Simulation summary

Calculations on a neutral chromium-site vacancy in TaMo₂CrN₄ (P-6m2) (32-atom supercell) with TPSS yield a density of states N(E) averaged over approximately E_F ± 0.4 eV of 0.382 states/eV per atom.

Calculations on a neutral tantalum-site vacancy in ZrTa₂C₃ (P-3m1) (24-atom supercell) with PBEsol yield a density of states N(E) averaged over approximately E_F ± 0.4 eV of 0.264 states/eV per atom.

Calculations on a neutral iridium-site vacancy in MoIr (R-3m) (32-atom supercell) with PBE yield a density of states N(E) averaged over approximately E_F ± 0.4 eV of 0.858 states/eV per atom.

Calculations on tin-site indium in alpha-tin monoxide (1/16 substitution) with r2SCAN+D3(BJ) yield a density of states N(E) averaged over approximately E_F ± 0.4 eV of 0.084 states/eV per atom.